H-covered (0001) face of 4H-SiC, neutral B atom on C's site, 0.98 nm² cell / r2SCAN+rVV10 (remark: this method missed its lab check) / segregation energy from the sixth atomic layer to the second atomic layer, negative if favourable -0.06 eV / energy of the atom in the fourth layer relative to the sixth layer 0.04 eV
GaN (0001) face covered with adsorbed hydrogen, neutral C atom on N's site, H on three top atoms in four, 1.05 nm² cell / r2SCAN+rVV10 (remark: this method missed its lab check; the polar slab has an unscreened field) / segregation energy from the sixth atomic layer to the second atomic layer, negative if favourable -0.32 eV / energy of the atom in the fourth layer relative to the sixth layer -0.10 eV
bare InN(0001)-2×2 surface with In adatoms, neutral C atom on N's site, 1.30 nm² cell / RPBE//r2SCAN+rVV10 (remark: r2SCAN+rVV10 missed its lab check; its electronic state is in doubt; the polar slab has an unscreened field) / segregation energy from the sixth atomic layer to the second atomic layer, negative if favourable -0.70 eV / energy of the atom in the fourth layer relative to the sixth layer -0.23 eV
H-covered GaN(000-1), neutral Mg atom on Ga's site, H on three top atoms in four, 1.05 nm² cell / HSE06-D3(BJ)//r2SCAN+rVV10 (remark: r2SCAN+rVV10 missed its lab check; its electronic state is in doubt; may include the trapping of the dopant's carrier; the polar slab has an unscreened field) / segregation energy from the sixth atomic layer to the second atomic layer, negative if favourable -1.03 eV / energy of the atom in the fourth layer relative to the sixth layer -0.68 eV
bare GaN(0001)-2×2 surface with Ga adatoms, neutral O atom on N's site, 1.05 nm² cell / RPBE//r2SCAN+rVV10 (remark: r2SCAN+rVV10 missed its lab check; may include the trapping of the dopant's carrier; the polar slab has an unscreened field) / segregation energy from the sixth atomic layer to the second atomic layer, negative if favourable -1.29 eV / energy of the atom in the fourth layer relative to the sixth layer -0.21 eV
H-covered (000-1) face of 4H-SiC, neutral P atom on Si's site, 0.98 nm² cell / r2SCAN+rVV10 (remark: this method missed its lab check) / segregation energy from the sixth atomic layer to the second atomic layer, negative if favourable 0.19 eV / energy of the atom in the fourth layer relative to the sixth layer 0.03 eV
4H-SiC(0001) covered by adsorbed hydrogen, neutral O atom on C's site, 0.98 nm² cell / HSE06-D3(BJ)//r2SCAN+rVV10 (remark: r2SCAN+rVV10 missed its lab check; includes a rearrangement of the surface) / segregation energy from the sixth atomic layer to the second atomic layer (negative if favourable) -0.86 eV / segregation energy from the sixth atomic layer to the fourth atomic layer (negative if favourable) -0.13 eV
clean (2×2)-reconstructed GaAs(111)B surface, neutral Si atom on Ga's site, 1.66 nm² cell / rev-vdW-DF2//r2SCAN+rVV10 (remark: r2SCAN+rVV10 missed its lab check; its electronic state is in doubt) / segregation energy from the sixth atomic layer to the second atomic layer, negative if favourable -0.17 eV